First-principles data

| Compound | Space group | System | Theory | Remark | Formation enthalpy [eV atom⁻¹] | lab value |
|---|---|---|---|---|---|---|
| 2H-tantalum disulfide | - | atomically thin sheet, 1L | DFT-LDA | doubtful: it includes the strain energy of another functional's geometry | -1.16 | - |
| NiRh2Te4 | Cm, #8 | - | DFT-LDA | doubtful: it includes the strain energy of another functional's geometry | -0.29 | - |
| GaIn2O6Sc | R3, #146 | - | GGA-PBE | - | -2.09 | - |
| As2In6P3Sb | P3m1, #156 | - | PET-OMAD-S+D3(BJ) (machine-learned potential) | - | -0.09 | - |
| AlGaN3Y | Cm, #8 | - | DFT-LDA | - | -1.43 | - |
| LaRhSb | P-62m, #189 | - | MACE-MPA-0 (machine-learned potential) | - | -0.97 | - |
| MoS3Se4TeW3 | Pm, #6 | - | r2SCAN+rVV10 | doubtful: it includes the strain energy of another functional's geometry | -0.69 | - |
| Cs2TiF6 (cesium hexafluorotitanate) | P-3m1, #164 | - | GGA-PBEsol | - | -3.31 | - |
| ZnTe | F-43m | - | SevenNet-l3i5 (machine-learned potential) | - | -0.49 | formation enthalpy = -0.6182 eV/atom (298 K) |
| Na8Mg3InPb4 | P-6m2 | - | PET-OMAD-S (machine-learned potential) | - | -0.15 | - |
| Cs2Se3 | Cmc2_1, #36 | - | GGA-PBE | - | -0.84 | - |
| ZrGe3O8 | P2/m | - | MACE-MPA-0 (machine-learned potential) | - | -2.15 | - |
| C2TaV | P4/mmm, #123 | - | GGA-PBEsol | - | -0.54 | - |
| Cu2S2Se2W | P2, #3 | atomically thin sheet, 1L | PET-OMat-S+D3(BJ) (machine-learned potential) | - | -0.22 | - |
| HfSn2S5Se | Cm | - | vdW-DF-cx | doubtful: it includes the strain energy of another functional's geometry | -0.87 | - |
| InSbSe3 | R3m, #160 | atomically thin sheet, 1L | rVV10 | - | -0.29 | - |